[PBEsol] hydrogen diffusion along the CSL heterointerface of Cu(111) and Al-terminated α-phase Al₂O₃(0001), commensurate 13:4 interface supercell, rotated 13.9°, Al₂O₃ strained -4.2%/-4.2% (remark: the same calculation in r2SCAN missed its lab check; an idealized interface; the cell's two interfaces act on each other across the thin layer): energy difference between substitutional H and the most stable state of H there = 0.00 eV, ΔE(H_i) relative to the most stable H state there = 0.30 eV
[RPBE] H diffusion along the coincidence interface of Cu(111) with Ru(0001), matched at 13:12 surface cells, rotated by 16.1°, Ru strained by -2.7% and -2.7% (remark: the same calculation in r2SCAN missed its lab check; an idealized interface): energy difference between substitutional H and the most stable state of H there = 0.08 eV, ΔE(H_i) relative to the most stable H state there = 0.00 eV
[r2SCAN] H diffusion along the Σ5 (310)[001] symmetric tilt grain boundary in bcc Mo (remark: this method missed its lab check): energy difference between substitutional H and the most stable state of H there = 1.81 eV, ΔE(H_i) relative to the most stable H state there = 0.00 eV
[PBEsol] hydrogen grain-boundary diffusion along the CSL Σ5 (210)[001] symmetric tilt boundary in face-centred cubic gold (remark: the same calculation in r2SCAN missed its lab check): energy difference between substitutional H and the most stable state of H there = 0.14 eV, ΔE(H_i) relative to the most stable H state there = 0.00 eV